formula  symmetry  method  result
Nb2Si  I4/mcm  r2SCAN  elongation ratio of the Wulff shape 1; Wulff shape flatness 1.116; ⟨γ⟩_Wulff 2.55 J/m^2; formation energy of a 5-nanometer particle -0.311 eV/atom; equilibrium crystal shape (ECS) sphericity Ψ 0.97
CGaHfNb  P-3m1  r2SCAN  elongation ratio of the Wulff shape 1.21; Wulff shape flatness 1; Wulff area fraction of the main facet family 42 %; ⟨γ⟩_Wulff 2.18 J/m^2; formation energy of a 5-nanometer particle -0.453 eV/atom; equilibrium crystal shape (ECS) sphericity Ψ 0.94
CuHfSi  Pnma  r2SCAN  elongation ratio of the Wulff shape 1.02; Wulff shape flatness 1.012; Wulff area fraction of the main facet family 29 %; ⟨γ⟩_Wulff 2.00 J/m^2; formation energy of a 5-nanometer particle -0.405 eV/atom; equilibrium crystal shape (ECS) sphericity Ψ 0.95
Se2TlY  R-3m  r2SCAN+rVV10  elongation ratio of the Wulff shape 1; Wulff shape flatness 1.671; Wulff area fraction of the main facet family 51 %; ⟨γ⟩_Wulff 0.46 J/m^2; formation energy of a 5-nanometer particle -1.491 eV/atom; equilibrium crystal shape (ECS) sphericity Ψ 0.85
ordered Hf0.8Zr0.2N  I4/m  r2SCAN  elongation ratio of the Wulff shape 1; Wulff shape flatness 1; ⟨γ⟩_Wulff 1.629 J/m^2; formation energy of a 5-nanometer particle -1.718 eV/atom; equilibrium crystal shape (ECS) sphericity Ψ 0.81
Pr2RbTe3  P-3m1  r2SCAN+rVV10  elongation ratio of the Wulff shape 1; Wulff shape flatness 1.12; Wulff area fraction of the main facet family 74 %; ⟨γ⟩_Wulff 0.45 J/m^2; formation energy of a 5-nanometer particle -1.535 eV/atom; equilibrium crystal shape (ECS) sphericity Ψ 0.85
Zr4GeC2  Cmcm  r2SCAN  elongation ratio of the Wulff shape 1.09; Wulff shape flatness 1.014; Wulff area fraction of the main facet family 50 %; ⟨γ⟩_Wulff 1.87 J/m^2; formation energy of a 5-nanometer particle -0.654 eV/atom; equilibrium crystal shape (ECS) sphericity Ψ 0.90
tau-B6Co20Ti3  -  r2SCAN  elongation ratio of the Wulff shape 1; Wulff shape flatness 1; ⟨γ⟩_Wulff 2.764 J/m^2; formation energy of a 5-nanometer particle -0.062 eV/atom; equilibrium crystal shape (ECS) sphericity Ψ 0.98